Experiment gives Y2S3 (P21/m) a band gap of 2.58 eV (monoclinic). We ran hybrid DFT (HSE06) on delta-yttrium(III) sulfide and found that its calculated energy band gap is 2.4 eV.
We ran DFT (r2SCAN) on FeNiCuGe2 (Pmma, no. 51) and found that its volume is 13 Å3/atom.
When AmSn(PO4)2 (C2/m, no. 12) is calculated with DFT (r2SCAN), the E_form is -2.5 eV/atom.
When BaCoF4 (Cc, no. 9) is calculated with GW (G₀W₀@r2SCAN), the calculated smallest direct gap is 5.80 eV, the calculated SOC-corrected band gap is 5.79 eV, the quasiparticle renormalization factor Z at the VBM is 0.73 and the spectral weight of the quasiparticle peak at the CBM is 0.72.
We ran r2SCAN+rVV10 on SnSb11 (P3m1, no. 156) and found that its ε2^inter(3 eV) is 12 and its ε2^inter(5 eV) is 4.9.
When Hf6Rh5Pd (Immm, no. 71) is calculated with DFT (r2SCAN), the hafnium 5d occupation number per atom is 2.8, the DOS-weighted average of E − EF over occupied Hf 5d states is -3.20 eV, the rhodium 4d occupation number per atom is 8.3, the DOS-weighted average of E − EF over occupied Rh 4d states is -3.42 eV, the palladium 4d occupation number per atom is 9.2 and the DOS-weighted average of E − EF over occupied Pd 4d states is -4.25 eV.
We ran DFT (r2SCAN) on SrCa3N2I2 (P3m1, no. 156) and found that its Vzz at the Sr nucleus is 1.99 ×10²¹ V/m², its asymmetry parameter η of the Sr EFG tensor is 0.00, its absolute value of eQV_zz/h at the strontium nucleus is 14.6 MHz and its position of the highest-frequency peak in the strontium NQR spectrum is 2.44 MHz.
When Ti2FePt9 (P4/mmm) is calculated with DFT (r2SCAN), the bulk modulus B is 255 GPa.